We ran HSE06 on r²SCAN geometries on an In atom (neighbours O at 2.05, 2.16, 2.20, 2.21, 2.28 and 2.30 Å; nearest metal Zn at 2.73 Å; 4.7 Å from the defect) at an O vacancy (charge +1; the missing O was bonded to 1 In, 1 Ga and 2 Zn; nearest metals Ga at 1.7 Å, In at 2.4 Å, Zn at 2.4 Å, Zn at 2.9 Å and Zn at 3.4 Å) in amorphous InGaZnO4 (cooled at 270 K/ps) (remark: a learned potential made the glass; the structure isn't a minimum in HSE06; this form is never the stable one in HSE06) and found that its s contribution to the local spin moment in the PAW sphere is 0.001 electrons, its np↑ − np↓ within the atomic PAW sphere is 0.001 electrons and its on-site d spin population (PAW sphere) is 0.001 electrons.